1. monoclinic HfO2(001) on amorphous SiO2, Hf atom (bonded to 7 O at 2.02 to 2.31 Å; 6.5 Å from the defect's centre; 4.1 Å into the monoclinic HfO2 from the interface) at interstitial H (charge +1; 0.2 Å into the monoclinic HfO2 from the interface) in a stack: PBEsol ΔSCF on HSE06 geometries (remark: atoms' shifts narrowly missed their lab check; one small model of the interface; the frozen core made Hf's shifts 21% too large in test molecules) ΔEB(Hf 4f) relative to the same atom in the defect-free system 0.18 eV, initial-state component of the Hf 4f CLS vs. the same atom in the defect-free cell 0.19 eV, contribution of final-state screening to the hafnium 4f XPS shift compared with the same atom without the defect -0.01 eV